Computed values

Q: What does DD-r2SCAN give for the point defect W_Hf in monoclinic hafnium oxide [No. 14] (net spin 2 μB at charge -2 and 1 μB at charge -3, in a metastable form at charge -2) (remark: one charge is never the lowest (negative U); the same atoms are lower as another defect; one vibration describes it poorly; such values missed their lab check)?
A: The S (q = -2, from the q = -3 geometry) is 47, the effective mode energy in charge state -2, one-dimensional -2/-3 configuration coordinate is 25 meV and the effective mode energy in charge state -3, one-dimensional -2/-3 configuration coordinate is 30 meV.

Task: estimate the DD-r2SCAN result for P on O's site in α-quartz SiO2 [P3221] (net spin 1 μB at charge +2 and 2 μB at charge +1, in a metastable form at charge +2) (remark: it has rearranged away from the named sites; the spin is unsure; one vibration describes it poorly; such values missed their lab check).
Answer: S (q = +2, from the q = +1 geometry) 58, effective mode energy in charge state +2, one-dimensional +2/+1 configuration coordinate 43 meV, S (q = +1, from the q = +2 geometry) 180, effective mode energy in charge state +1, one-dimensional +2/+1 configuration coordinate 16 meV and full width at half maximum of the emission band at 0 K for electron capture at charge +2 0.66 eV